Calculated properties

HSE06 gives AuPaN2 (R-3m) a calculated direct band gap of 2.78 eV and a calculated band gap including spin-orbit coupling of 2.30 eV. r2SCAN predicts that Fe4BeAs2 (I4/mcm) has a site magnetic moment (max.) of 2.56 Bohr magnetons, a μ$_{0M}$ of 1.27 T, a magnitude of the spin polarization at the Fermi level of 48 % and an E(lowest non-FM order) − E(FM) of 24 meV per magnetic atom.